Calculated properties

formula, symmetry, case, theory, dissolution energy of rhodium [eV], solution energy of Rh at the solubility limit [eV], V(cell with one Rh solute) − V(pristine cell) [Å3]
intermetallic TaNb8, I4/mmm, Rh at infinite dilution, DFT-r2SCAN, -1.42, 0.19, -5.8
manganese iron silicide Mn3FeSi4, R3, Rh at infinite dilution, DFT-r2SCAN, -1.39, 0.16, 4.7
hafnium carbide Hf6C, P-31m, Rh at infinite dilution, DFT-r2SCAN, 0.28, 2.19, -10.1
Hf6CN5, C2/m, Rh at infinite dilution, DFT-r2SCAN, 1.45, 1.97, 3.4